formula	symmetry	case	method	remark	surface energy σ [J/m^2]
Be1 Se4 Zn3	I-42m	(102) surface plane	r²SCAN+rVV10	-	0.58
Rb3Rh3Sn4O14	P1	(100) surface	r²SCAN	may be polar	0.85
Cd3 Cs2 S4	Ccce	(011) surface plane	r²SCAN+rVV10	-	0.46
Be1 Fe4 Si1 Ti1 W1	I4_1md	(112) surface plane, NSP calculation	r²SCAN	may be polar	3.67
As4 Br1 C12 F31 N12	P1	(01-1) surface plane	r²SCAN+rVV10	-	0.10
PtGe5As2	P-1	(10-1) surface	r²SCAN+rVV10	-	1.08
ordered Hf0.5Ti0.5Ga2	I-4m2	(001) surface plane	r²SCAN	-	1.38
SiN	Pnnm	(100) surface	r²SCAN	-	2.08
cubic BaNbO3	-	(110) surface plane	r²SCAN+rVV10	-	1.76
Mg3Pt5B	P63/mcm	(11-22) surface	r²SCAN	perhaps lowered by a distortion	1.19
O24 Si1 Sr8 Ti7	Pm-3m	(310) surface plane	r²SCAN	-	1.33
As2 Ba2 F1 In1	P4_2/mcm	(211) surface plane	r²SCAN+rVV10	-	0.65
K2La(NO3)5·2H2O	Fdd2	(010) surface plane	r²SCAN	-	0.25
Bi2 S3	C2/m	(001) surface plane	r²SCAN+rVV10	-	0.30
Al1 Ba2 Bi1 S5	Pnma	(210) surface plane	r²SCAN+rVV10	-	0.49
KBTeO5	Pna21	(110) surface	r²SCAN	-	0.64